According to DFT (PBEsol), orthorhombic Cu₃LaBa₂O₇ (+2% (001) biaxial strain) has a V/N of 13.9 Å^3/atom.